Computed values

intermetallic Ni$_{8}$CuAu$_{2}$ [C2/m] by PET-OMat-S (machine-learned potential) => bulk modulus B$_{0}$ 182 GPa
TiIr, (010) film, about 8 Å thick ({110} on the underlying tetragonal axes), with Pt for the outermost Ir by MS-PBEl => DOS within ~0.2 eV of E$_{F}$ 1.173 states/eV per atom
intermetallic W$_{2}$PdPt$_{5}$ [C222] by SOGGA => DOS within ~0.4 eV of E$_{F}$ 0.642 states/eV per atom, enthalpy of mixing ΔH$_{mix}$ from the I4/mmm end members WPd$_{3}$ and WPt$_{3}$ -10.66 meV per atom
intermetallic Ti$_{3}$Ru$_{2}$ [P4/mmm] by GGA-PBEsol => DOS within ~0.4 eV of E$_{F}$ 0.599 states/eV per atom
CsTlK2S2 [Pmn21] by SCAN => harmonic average of the effective mass of holes over crystal directions 1.238 m0, median of the energy distribution of optical transitions 4.890 eV
CdSnZn$_{2}$O$_{4}$ (cadmium tin zinc oxide) [Pm], neutral Cd on the Zn site (CdZn) (site 2 of 2), 32-atom cell, from the pure elements by rVV10 (remark: doubtful: a label or description may not fit the structure that was computed) => defect formation energy 0.9 eV
TaSnSe$_{4}$ (tantalum tin selenide) [C2/m], freestanding sheet, 3 layers by TASK => DOS within ~0.2 eV of E$_{F}$ 0.384 states/eV per atom
In2Al3As3Sb2 [Imm2], Te substituting for Sb (next to 4 Al), 1 in 10 by HSE (remark: doubtful: it includes the strain energy of another functional's geometry) => energy of substitution 0.6 eV